Simulation summary

wurtzite gallium mononitride (P63mc, No. 186), interstitial Ru atom, charge +1, spin 1/2, about Cs symmetry, nucleus: Ga with 4 N at 1.83 to 2.08 Å and 1 Ru at 2.28 Å, 2.28 Å from the atom with the most spin by r2SCAN on HSE06 geometries (remark: this charge is never the stable one; the isotropic part lacks core polarization; in a test radical the isotropic part was over 25% off the all-electron value) -> isotropic hyperfine parameter a(⁶⁹Ga) -33.2 MHz, ⁶⁹Ga anisotropic hyperfine parameter b (A∥ = a + 2b) 0.85 MHz